DFT results

Formula & Case & Method & Remark & Result \\
\hline
gaseous InMe2(iPr) & name: isopropyldimethylindium & binary-encounter-Bethe (BEB) theory on Hartree-Fock orbitals with an ωB97M-V threshold & not checked against measurements & total electron-impact ionization cross section at 10 eV 0.392 Å²; total electron-impact ionization cross section at 12 eV 1.08 Å²; total electron-impact ionization cross section at 15 eV 2.66 Å²; total electron-impact ionization cross section at 20 eV 6.85 Å²; total electron-impact ionization cross section at 30 eV 12.7 Å²; total electron-impact ionization cross section at 50 eV 17.6 Å² \\
the gas-phase ion-pair formation e⁻ + ZrF4(C2H4) → ZrF3(C2H4)⁺ + F⁻ + e⁻ & - & B2GP-PLYP-D3(BJ)//ωB97X-D3(BJ) & not checked against measurements & 0 K thermochemical threshold energy 9.72 eV \\